Computed values

Calculations on Nb substituting for As in Ge2As2Te5 (P-3m1) (1 in 8) with HLE17 yield a total spin magnetic moment of the cell of 2 μB and a largest single-site spin moment (m_max) of 1.663 μB.

With DFT (LDA), we obtain for Sr substituting for Ba in BaOsF6 (R-3m) (1 in 4) a total spin magnetic moment of the cell of 8 μB and a largest single-site spin moment (m_max) of 1.534 μB.

With DFT (LDA), we obtain for Ag substituting for Si in SiO2 (Im-3m) (1 in 8) a total spin magnetic moment of the cell of 1 μB and a largest single-site spin moment (m_max) of 0.311 μB.

Calculations on a Fe-on-Ni substitution in gamma-dinickel orthosilicate (1-in-8 replacement) with r2SCAN+rVV10 yield a total spin magnetic moment of the cell of 18 μB and a largest single-site spin moment (m_max) of 3.427 μB.

Calculations on a Cr-on-Al substitution (6-fold site) in theta-aluminum(III) oxide (1-in-12 replacement) with GAM yield a total spin magnetic moment of the cell of 3 μB.

With HSE06+D3(BJ), we obtain for a Bi-on-Te substitution (6-fold site) in Te4O9 (R-3) (1-in-8 replacement) (remark: doubtful) a total spin magnetic moment of the cell of 0.250 μB and a largest single-site spin moment (m_max) of 0.020 μB.

Calculations on a Cr-on-Ti substitution in LiNbO3-type zinc metatitanate (1-in-8 replacement) with vdW-DF2 yield a total spin magnetic moment of the cell of 2 μB and a largest single-site spin moment (m_max) of 1.805 μB.

With DFT-r2SCAN, we obtain for B24AuSi7 (Cm) (closely spaced impurity pair) (remark: doubtful: the moment doesn't fit the electron count, so bands are partly filled on this k-mesh) a total spin magnetic moment of the cell of 0.962 μB and a largest single-site spin moment (m_max) of 0.088 μB.

Calculations on a Si-on-N substitution in In6NP5 (P3m1) (1-in-4 replacement) with DFT-HSE06 (remark: doubtful) yield a total spin magnetic moment of the cell of 1 μB.

With HLE17, we obtain for Fe substituting for Si (site 3 of 3) in SrSiO3 (P-1) (1 in 6) (remark: doubtful: the run may have ended in a false, metastable or unconverged electronic or spin state) a total spin magnetic moment of the cell of 0.000 μB and a largest single-site spin moment (m_max) of 0.071 μB.

With DFT-r2SCAN, we obtain for a neutral Cs vacancy defect in cesium potassium sodium telluride (CsKNa2Te2) (P4mm) (supercell of 24 atoms) (remark: doubtful) a total spin magnetic moment of the cell of 0.491 μB and a largest single-site spin moment (m_max) of 0.045 μB.

Calculations on a Si-on-Ge substitution in iron germanide (Fe3Ge) (Fm-3m) (1-in-8 replacement) with r2SCAN+rVV10 (remark: doubtful) yield a total spin magnetic moment of the cell of 55.54 μB.

With DFT-r2SCAN, we obtain for a neutral As vacancy in Na4BaAs2 (R-3m) (28-atom cell) a total spin magnetic moment of the cell of 1 μB and a largest single-site spin moment (m_max) of 0.037 μB.

Calculations on a Pb-on-Al substitution (site 1 of 2) in indium gallium aluminum arsenide (InGa5Al2As8) (R3m) (1-in-6 replacement) with DFT-PBEsol (remark: doubtful: it relaxed to a cell whose proportions differ from the given one's by over 8%) yield a total spin magnetic moment of the cell of 0.371 μB and a largest single-site spin moment (m_max) of 0.043 μB.

Calculations on a Sc-on-vanadium substitution in magnesium vanadium oxide (MgVO3) (Cmcm) (1-in-8 replacement) with r2SCAN+rVV10 yield a total spin magnetic moment of the cell of 6 μB and a largest single-site spin moment (m_max) of 0.774 μB.

With DFT-r2SCAN, we obtain for a neutral Rb vacancy defect in rubidium zinc oxide (Rb2Zn3O4) (C2/c) (supercell of 36 atoms) (remark: doubtful: the moment doesn't fit the electron count, so bands are partly filled on this k-mesh) a total spin magnetic moment of the cell of 0.774 μB and a largest single-site spin moment (m_max) of 0.069 μB.